DFT results

reaction TiCpCl* → Ti(Cp)* + Cl* on Si/Ti-terminated Ti5Si3(0001) | harmonic transition-state theory on rev-vdW-DF2 (remark: this method missed its lab check on barriers; the program warned about an electronic state) | base-10 logarithm of the forward reaction rate constant in s⁻¹ at 200 °C: 7.8 | base-10 logarithm of the forward reaction rate constant in s⁻¹ at 300 °C: 8.8 | base-10 logarithm of the forward reaction rate constant in s⁻¹ at 400 °C: 9.5 | log10 of the site-normalized backward rate constant in s⁻¹ at unit coverages, 300 °C: 3.3
surface reaction CH3CH(CH3)NCCH2_ads → CH3C(CH3)NCCH2_ads + H_ads on NiSi(010) terminated by both Ni and Si atoms (axis convention b < a < c) | harmonic transition-state theory on RPBE//rev-vdW-DF2 | base-10 logarithm of the forward reaction rate constant in s⁻¹ at 200 °C: 2.3 | base-10 logarithm of the forward reaction rate constant in s⁻¹ at 300 °C: 4.1 | base-10 logarithm of the forward reaction rate constant in s⁻¹ at 400 °C: 5.3 | log10 of the site-normalized backward rate constant in s⁻¹ at unit coverages, 300 °C: 5.9 | log10 of the reactive sticking coefficient at 300 °C: -2.9
*RhH(PF3)4 → *Rh(PF3)4 + *H on Rh(111) predosed with oxygen to 7.6 atoms nm⁻², simulation cell of 1.57 nm² in the surface plane | harmonic transition-state theory on r²SCAN+rVV10//rev-vdW-DF2 (remark: the same calculation in rev-vdW-DF2 missed its lab check on clean surfaces' barriers; an adsorbed state may be short-lived; it may split as it lands; the layer has a lower arrangement that the search missed; the search may have missed a lower arrangement of the layer; the slab's lower magnetic state isn't used; may be too fast, as any rise to the separated fragments isn't counted) | base-10 logarithm of the forward reaction rate constant in s⁻¹ at 200 °C: 4.8 | base-10 logarithm of the forward reaction rate constant in s⁻¹ at 300 °C: 6.0 | base-10 logarithm of the forward reaction rate constant in s⁻¹ at 400 °C: 6.9
the reaction Ru(cymene)(chd)* → Ru(cymene)* + chd* on Ru(10-15) precovered with 11.8 H per nm², 1.69 nm² cell, chd: 1,3-cyclohexadiene, cymene: p-cymene | harmonic transition-state theory on RPBE//rev-vdW-DF2 (remark: an adsorbate's ring lies on the surface, and has nearly left its metal; an adsorbed state may be short-lived; it may split as it lands; the barrier may be far too high, as the path may not begin at the reactant's lowest pose; may be too fast, as any rise to the separated fragments isn't counted; the reactant is unbound in this method, so this means little) | base-10 logarithm of the forward reaction rate constant in s⁻¹ at 200 °C: 11.5 | base-10 logarithm of the forward reaction rate constant in s⁻¹ at 300 °C: 11.8 | base-10 logarithm of the forward reaction rate constant in s⁻¹ at 400 °C: 12.1
the reaction Ni(CH2CHCH2)2* → Ni(CH2CHCH2)* + CH2CHCH2* on Al/Ni-terminated NiAl(110) precovered with 10.7 H per nm², 0.94 nm² cell | harmonic transition-state theory on r²SCAN+rVV10//rev-vdW-DF2 (remark: the same calculation in rev-vdW-DF2 missed its lab check on clean surfaces' barriers; the layer rearranges into a higher form than its reference, and a lower one may exist; may be too fast, as any rise to the separated fragments isn't counted) | base-10 logarithm of the forward reaction rate constant in s⁻¹ at 200 °C: 11.9 | base-10 logarithm of the forward reaction rate constant in s⁻¹ at 300 °C: 12.1 | base-10 logarithm of the forward reaction rate constant in s⁻¹ at 400 °C: 12.2 | common logarithm of the reaction probability per surface collision from the gas phase at 300 °C, layer blocking not included: -0.1
*N2H4 → *NH2NH + *H on C6H6*-precovered Mo(321), 1.2 C6H6* nm⁻², simulation cell of 1.67 nm² in the surface plane | harmonic transition-state theory on optB88-vdW//rev-vdW-DF2 (remark: the same calculation in rev-vdW-DF2 missed its lab check on clean surfaces' barriers) | base-10 logarithm of the forward reaction rate constant in s⁻¹ at 200 °C: 8.8 | base-10 logarithm of the forward reaction rate constant in s⁻¹ at 300 °C: 9.5 | base-10 logarithm of the forward reaction rate constant in s⁻¹ at 400 °C: 10.1 | log10 of the site-normalized backward rate constant in s⁻¹ at unit coverages, 300 °C: -1.9
the reaction NbF5* → NbF4* + F* on Si-terminated NbSi2(10-12) precovered with 7.8 Cl per nm², 1.53 nm² cell | harmonic transition-state theory on r²SCAN+rVV10//rev-vdW-DF2 (remark: the same calculation in rev-vdW-DF2 missed its lab check on clean surfaces' barriers; the surface itself rearranges; the layer rearranges into a lower form than its reference; the layer has a lower arrangement that the search missed; counts from the reactant's rearranged layer; may be too fast, as any rise to the separated fragments isn't counted) | base-10 logarithm of the forward reaction rate constant in s⁻¹ at 200 °C: 8.5 | base-10 logarithm of the forward reaction rate constant in s⁻¹ at 300 °C: 9.0 | base-10 logarithm of the forward reaction rate constant in s⁻¹ at 400 °C: 9.4
*CF3C(O)O → *CF2C(O)O + *F on Ir(111) predosed with oxygen to 5.8 atoms nm⁻², simulation cell of 1.03 nm² in the surface plane | harmonic transition-state theory on optB88-vdW//rev-vdW-DF2 (remark: the same calculation in rev-vdW-DF2 missed its lab check on clean surfaces' barriers) | base-10 logarithm of the forward reaction rate constant in s⁻¹ at 200 °C: -8.8 | base-10 logarithm of the forward reaction rate constant in s⁻¹ at 300 °C: -4.9 | base-10 logarithm of the forward reaction rate constant in s⁻¹ at 400 °C: -2.2 | log10 of the site-normalized backward rate constant in s⁻¹ at unit coverages, 300 °C: 0.4
reaction NiCp(NO)* → Ni(Cp)* + NO* on Si-terminated NiSi2(111) precovered with 7.8 H per nm², simulation cell of 1.15 nm² in the surface plane | harmonic transition-state theory on RPBE//rev-vdW-DF2 (remark: the layer rearranges into a higher form than its reference, and a lower one may exist; may be too fast, as any rise to the separated fragments isn't counted; the reactant is unbound in this method, so this means little) | base-10 logarithm of the forward reaction rate constant in s⁻¹ at 200 °C: 6.6 | base-10 logarithm of the forward reaction rate constant in s⁻¹ at 300 °C: 7.6 | base-10 logarithm of the forward reaction rate constant in s⁻¹ at 400 °C: 8.4
the reaction Ti(CH3)2Cp2* → Ti(CH2)(CH3)Cp2* + H* on N/Ti-terminated TiN(100) | harmonic transition-state theory on RPBE//rev-vdW-DF2 (remark: the reactant is unbound in this method, so this means little) | base-10 logarithm of the forward reaction rate constant in s⁻¹ at 200 °C: -3.9 | base-10 logarithm of the forward reaction rate constant in s⁻¹ at 300 °C: -1.2 | base-10 logarithm of the forward reaction rate constant in s⁻¹ at 400 °C: 0.6
Al(CH3CH(CH2)CH3)2F* decomposition to Al(CH3CH(CH2)CH3)F* and CH3CH(CH2)CH3* on the Al-terminated (10-11) surface of Ni2Al3 | harmonic transition-state theory on rev-vdW-DF2 (remark: this method missed its lab check on barriers) | base-10 logarithm of the forward reaction rate constant in s⁻¹ at 200 °C: 6.6 | base-10 logarithm of the forward reaction rate constant in s⁻¹ at 300 °C: 7.6 | base-10 logarithm of the forward reaction rate constant in s⁻¹ at 400 °C: 8.3 | log10 of the site-normalized backward rate constant in s⁻¹ at unit coverages, 300 °C: 5.6 | log10 of the reactive sticking coefficient at 300 °C: 0.0
SiH3N(CH3)2* → N(CH3)2* + SiH3* on the (110) face of CsCl-type RuSi, Ru/Si-terminated, with an Si precoverage of 14.4 per nm², simulation cell of 0.97 nm² in the surface plane | harmonic transition-state theory on optB88-vdW//rev-vdW-DF2 (remark: the same calculation in rev-vdW-DF2 missed its lab check on clean surfaces' barriers) | base-10 logarithm of the forward reaction rate constant in s⁻¹ at 200 °C: 6.1 | base-10 logarithm of the forward reaction rate constant in s⁻¹ at 300 °C: 7.1 | base-10 logarithm of the forward reaction rate constant in s⁻¹ at 400 °C: 7.8 | log10 of the reactive sticking coefficient at 300 °C: -4.5
cleavage of SiH3Cl* into SiH2Cl* + H* on a CoSi2(111) slab terminated by Si and pre-covered by 0.7 iPr-dad per nm², 1.49 nm² cell, iPr-dad: 1,4-diisopropyl-1,4-diazabutadiene | harmonic transition-state theory on optB88-vdW//rev-vdW-DF2 (remark: the same calculation in rev-vdW-DF2 missed its lab check on clean surfaces' barriers; the saddle is mainly another motion than the bond's breaking; DFT didn't follow the whole path) | base-10 logarithm of the forward reaction rate constant in s⁻¹ at 200 °C: 7.8 | base-10 logarithm of the forward reaction rate constant in s⁻¹ at 300 °C: 8.5 | base-10 logarithm of the forward reaction rate constant in s⁻¹ at 400 °C: 9.0 | log10 of the site-normalized backward rate constant in s⁻¹ at unit coverages, 300 °C: 1.6 | common logarithm of the reaction probability per surface collision from the gas phase at 300 °C, layer blocking not included: -2.5
surface reaction AlH(CH3)2* → Al(CH3)2* + H* on Al3Sc (111), Al/Sc-terminated, carrying 3.0 Cp per nm² beforehand, simulation cell of 2.03 nm² in the surface plane | harmonic transition-state theory on rev-vdW-DF2 (remark: this method missed its lab check on clean surfaces' barriers; the surface itself rearranges; may include a further rebuilding of the surface) | base-10 logarithm of the forward reaction rate constant in s⁻¹ at 200 °C: 12.3 | base-10 logarithm of the forward reaction rate constant in s⁻¹ at 300 °C: 12.4 | base-10 logarithm of the forward reaction rate constant in s⁻¹ at 400 °C: 12.4 | log10 of the site-normalized backward rate constant in s⁻¹ at unit coverages, 300 °C: 10.5 | common logarithm of the reaction probability per surface collision from the gas phase at 300 °C, layer blocking not included: 0.0
reaction Rh(CH2CHCH2)(CO)2* → Rh(CH2CHCH2)(CO)* + CO* on Si-terminated MnP-type RhSi(011) (axes b < a < c) precovered with 7.6 CH3 per nm², simulation cell of 1.58 nm² in the surface plane | harmonic transition-state theory on rev-vdW-DF2 (remark: this method missed its lab check on clean surfaces' barriers; the layer rearranges into a higher form than its reference, and a lower one may exist; the barrier may be far too high, as the path may not begin at the reactant's lowest pose; the search may have missed a lower arrangement of the layer; may be too fast, as any rise to the separated fragments isn't counted) | base-10 logarithm of the forward reaction rate constant in s⁻¹ at 200 °C: 4.8 | base-10 logarithm of the forward reaction rate constant in s⁻¹ at 300 °C: 6.3 | base-10 logarithm of the forward reaction rate constant in s⁻¹ at 400 °C: 7.3
reaction AlCl3* → AlCl2* + Cl* on Al-terminated θ-CuAl2(001) precovered with 2.2 hfac per nm², 1.83 nm² cell, hfac: hexafluoroacetylacetonate | harmonic transition-state theory on rev-vdW-DF2 (remark: this method missed its lab check on clean surfaces' barriers; the layer rearranges into a lower form than its reference; the surface itself rearranges; counts from the reactant's rearranged layer; the search may have missed a lower arrangement of the layer; may be too fast, as any rise to the separated fragments isn't counted) | base-10 logarithm of the forward reaction rate constant in s⁻¹ at 200 °C: 9.1 | base-10 logarithm of the forward reaction rate constant in s⁻¹ at 300 °C: 9.8 | base-10 logarithm of the forward reaction rate constant in s⁻¹ at 400 °C: 10.2
reaction Al(CH3)3* → Al(CH3)2* + CH3* on Al-terminated RuAl(100) precovered with 2.5 (EtCp) per nm², simulation cell of 1.61 nm² in the surface plane | harmonic transition-state theory on rev-vdW-DF2 (remark: this method missed its lab check on clean surfaces' barriers; the barrier may be far too high, as the path may not begin at the reactant's lowest pose; the saddle has no imaginary mode on a rigid slab; the layer rearranges into a higher form than its reference, and a lower one may exist; the search may have missed a lower arrangement of the layer) | base-10 logarithm of the forward reaction rate constant in s⁻¹ at 200 °C: 1.2 | base-10 logarithm of the forward reaction rate constant in s⁻¹ at 300 °C: 2.8 | base-10 logarithm of the forward reaction rate constant in s⁻¹ at 400 °C: 3.8
reaction AlH(CH3)2* → Al(CH3)2* + H* on Al-terminated γ-TiAl(110) precovered with 4.4 N(CH3)2 per nm², simulation cell of 1.37 nm² in the surface plane | harmonic transition-state theory on RPBE//rev-vdW-DF2 (remark: the layer rearranges into a higher form than its reference, and a lower one may exist; an adsorbed state may be short-lived; the reactant is unbound in this method, so this means little) | base-10 logarithm of the forward reaction rate constant in s⁻¹ at 200 °C: 13.0 | base-10 logarithm of the forward reaction rate constant in s⁻¹ at 300 °C: 13.1 | base-10 logarithm of the forward reaction rate constant in s⁻¹ at 400 °C: 13.1